Calculated properties

unpassivated NiO(100) surface, ligand transfer O* + Hhfac → O-H* + hfac*, which hands hfac to a top Ni atom (originally bonded to 5 O), surface area of 1.38 nm² per cell by r2SCAN+rVV10 → new O–Ni bond length in the product 2.21 Å, new H–O bond length in the product 0.98 Å
NiCl2(10-14), ligand transfer Cl* + CF3COOH → CF3COO* + HCl, which hands CF3COO to a top Ni atom (originally bonded to 5 Cl), 1.44 nm² cell by r2SCAN+rVV10 → new O–Ni bond length in the product 1.96 Å